[HSE06+D3] Hf2SnSSe5 (space group Cm), sheet, 1 layer: computed smallest direct gap = 1.608 eV
[DFT-PBEsol] CoRuTa(10-10) surface (space group #194), 14.6 Å thick film: mean nearest-neighbour (NN) spacing = 2.447 angstrom, geometric slab thickness excluding atomic radii = 13.22 angstrom, minimum atomic pair distance r_min = 2.256 angstrom
[DFT (LDA)] SnAg(100) surface (space group #87), 15.9 Å thick film: average DOS within approximately ±0.2 eV of the Fermi level = 0.408 states/eV per atom
[r²SCAN+SOC] La3Zn2Al (space group P4/mmm), (110) surface, 5.2 Å film: work function φ = 2.77 eV
[optPBE-vdW] ordered Sn0.125Ge0.875Se0.875Te0.125 (space group #25), neutral Se vacancy (site 4 of 5), cell size N_atoms = 32: computed max. energy gap near E_F = 0.254 eV, computed highest occupied to lowest unoccupied eigenvalue gap = 0.000 eV
[HSE06+D3(BJ)] ordered Hf0.25Zr0.25Ti0.5SSe (space group #12): V/N = 20.8 Å³ per atom
[r²SCAN+SOC] AlTaB (space group #15), C at the B position, 1 out of 10: average DOS within approximately ±0.4 eV of the Fermi level = 0.306 states/eV per atom
[optPBE-vdW] Sn4Cu2Ag, (10-11)-oriented film, film thickness ~7 Å, plane indexed on the ordered lattice, Al replacing the outermost Sn atoms: work function φ = 4.28 eV